First-principles data

KBiS2 (space group R3m) was studied in PBEsol on HSE06 bands + SOC, where its electron mobility averaged over all directions at 300 K equals 56.85 cm²/(V s), its basal-plane electron mobility at 300 K equals 76.88 cm²/(V s) and its μ_e along c at 300 K equals 16.79 cm²/(V s).
Au5Mn (space group No. 189) (at p = 3 GPa) was studied in MACE-MPA-0 (machine-learned potential), where its volume per atom equals 17.4 Å³/atom.
InAl3P3As (space group Amm2) (at 2 GPa) was studied in DFT-PBEsol (remark: without LO-TO splitting), where its ω_max(Γ) equals 428 cm-1.
Within AM05, ordered Cd0.75Hg0.25S0.5Te0.5 (space group No. 156) (under uniaxial strain of +2% in the [0001] direction, other dimensions fixed) is found to have a strain-induced change in total energy of 2.756 meV per atom and a tension-positive uniaxial stress of 1.515 GPa.
Pd2Nb (space group No. 71) (ε_biax = -3% in the (100) plane, all other strains zero) was studied in LAK, where its calculated E_gap equals 0.00 eV.
Within BLYP, BaAg2Sn3 (space group P6/mmm) is found to have a formation enthalpy of -0.22 eV/atom.
Within DFT-PBEsol, MnLiCsTe2 (space group No. 119) (biaxially strained by -1.6% in the (001) plane) (remark: not the ground state) is found to have a volume per atom of 30.4 Å³/atom.
Within TPSS, Ge2Sn4Se5Te (space group No. 156) (biaxially strained by -1% in the (11-20) plane) is found to have a strain-induced change in total energy of 1.364 meV per atom and a mean biaxial stress (tension positive) of -0.837 GPa.
Within r2SCAN0, BeO (space group No. 87) (remark: doubtful: it includes the strain energy of another functional's geometry) is found to have a relative energy vs. the sphalerite-type polymorph of 97.20 meV per atom.
Within hybrid DFT (HSE06), CdSrBaAs2 (space group No. 36) (ε_biax = -3% in the (001) plane, all other strains zero) (remark: without LO-TO splitting) is found to have an ω_max(Γ) of 198 cm-1.
Within PBEsol+D3(BJ), spinel Ga2ZnO4 (space group No. 227) (remark: doubtful: it includes the strain energy of another functional's geometry) is found to have a formation enthalpy of -1.90 eV/atom.
CdBaO2 (space group No. 152) was studied in DFT-PBEsol, where its average high-frequency dielectric constant equals 4.552 and its direction-averaged n(0) equals 2.134.
K2SrGeCl6 (space group R3) was studied in DFT-PBEsol (remark: doubtful), where its direction-averaged hole mass m_h (harmonic mean) equals 1.334 m_0.
InBa3O (space group No. 221) was studied in DFT-PBEsol, where its B_0 equals 36 GPa.
CsKLi2Sn2S4 (space group Cm) was studied in N12, where its average high-frequency dielectric constant equals 4.714 and its direction-averaged n(0) equals 2.171.
Within SCAN+rVV10, NbTa2LiO8 (space group No. 8) is found to have a volume per atom of 13.1 Å³/atom.